- VF₄(2 0 1̄) slab (P2₁/c), top layer F, then F, F, V and F: r2SCAN+U+rVV10 outer atoms move out from slab middle (F) 0.05 Å